Simulation summary

DFT-r2SCAN run on pristine Si(100) in the p(2×2) buckled-dimer reconstruction after an uptake of 3.4 HF nm⁻², recoil ejection of F from the surface, kick along the outward normal to the F atom, which has 1 F-Si bond to the surface and is outermost, 1.18 nm² cell at 0 K (remark: this method missed its lab check on differences between elements' cohesive energies) finished: energy required to fully detach neutral F without re-optimisation of any atomic positions = 5.80 eV